nitrogen vacancy (V_N) in the vicinity of the Al$_2$O$_3$/Al$_{0.25}$Ga$_{0.75}$N(0001) interface, 1.5 Å into the Al0.25Ga0.75N from interface 1, the Ga face, (0001), of Al0.25Ga0.75N against Al2O3; HISS (remark: one site in one model; a metastable level in HSE06; the same calculation in HSE06 missed its lab check); transition level above valence band of Al0.25Ga0.75N (0/-1): 3.88 eV
cubic boron nitride, antisite B on the N sublattice (BN), net spin 1 μB at charge -1 and 0 μB at charge -2; DD-r²SCAN; transition level above valence band (-1/-2): 4.28 eV; transition level below conduction band (-1/-2): 2.40 eV
quartz (silicon dioxide) (P3$_2$21, No. 154), Cu–C defect pair (Cu$_{\mathrm{i}}$–C$_{\mathrm{O}}$), net spin 0 μB at charge +3 and 1 μB at charge +2, in a metastable form at charge +2; DD-r²SCAN (remark: the same atoms are lower as another defect; a lower electronic state was found; the pair isn't bound at some charges; an unsure charge correction; one vibration describes it poorly; such values missed their lab check); Huang Rhys factor (charge +3, from the geometry of charge +2): 130; effective phonon energy (charge +3, along the +3/+2 configuration coordinate): 12 meV; Huang Rhys factor (charge +2, from the geometry of charge +3): 91; effective phonon energy (charge +2, along the +3/+2 configuration coordinate): 17 meV; emission width at 0 K (electron capture at charge +3): 0.55 eV; emission width at 0 K (hole capture at charge +2): 0.53 eV
adsorbed SiH$_2$Cl on a CoSi(100) surface terminated by cobalt and silicon and already carrying 2.6 acetylacetonate ligands per square nanometer, 1.56 nm² cell, acac: acetylacetonate; optB88-vdW//rev-vdW-DF2 (remark: the same calculation in rev-vdW-DF2 missed its lab check on clean surfaces; the clean surface's cell may differ in width); change in adsorption energy from the clean surface (positive if weaker): 0.54 eV
amorphous In-Ga-Zn oxide (In:Ga:Zn = 1:1:4), Zn atom (bonded to 4 O; 2.61 Å from the defect) at an O vacancy (charge +2; the missing O was bonded to 1 In and 2 Zn; nearest metals Zn at 1.9 Å, Zn at 2.2 Å, Zn at 2.6 Å, In at 3.0 Å and In at 3.4 Å); HSE06 on r²SCAN geometries (remark: such values missed their lab check; a learned potential made the glass); quadrupole coupling C_Q of ⁶⁷Zn: -14.2 MHz
gaseous Si(iBu)F2, name: difluoro(isobutyl)silicon; binary-encounter-Bethe (BEB) theory on G0W0 levels//ωB97X-D3(BJ) (remark: not checked against measurements); electron-impact ionization rate coefficient (Maxwellian electrons, kT = 2 eV): 2.6e-16 m³/s; electron-impact ionization rate coefficient (Maxwellian electrons, kT = 3 eV): 2.3e-15 m³/s; electron-impact ionization rate coefficient (Maxwellian electrons, kT = 5 eV): 1.7e-14 m³/s; electron-impact ionization rate coefficient (Maxwellian electrons, kT = 10 eV): 9.8e-14 m³/s
hexagonal La2O3 (P-3m1), Al on La's site next to a vacancy of O, charge +2, on the O site with 6 La at 2.73 Å and the O site with 4 La at 2.37 to 2.45 Å; r2SCAN (remark: such values missed their lab check); initial-state O 1s binding-energy shift from the perfect crystal (one atom 1.5 Å from the defect's centre): 0.17 eV; initial-state O 1s binding-energy shift from the perfect crystal (one atom 2.4 Å from the defect's centre): 0.26 eV; initial-state O 1s binding-energy shift from the perfect crystal (one atom 3.2 Å from the defect's centre): 0.27 eV; initial-state O 1s binding-energy shift from the perfect crystal (one atom 3.8 Å from the defect's centre): 0.23 eV; initial-state O 1s binding-energy shift from the perfect crystal (one atom 4.3 Å from the defect's centre): 0.37 eV; initial-state O 1s binding-energy shift from the perfect crystal (one atom 4.7 Å from the defect's centre): 0.26 eV
monoclinic gallium sesquioxide, Tc replacing Ga, S = 3/2 center of charge +1 and roughly Cs symmetry, on the Ga site coordinated by 6 O at 2.00 Å on average; r²SCAN on HSE06 geometries; net spin on all the Ga atoms: 0.07 electrons; net spin on all the O atoms: 0.56 electrons; net spin on all the Tc atoms: 2.37 electrons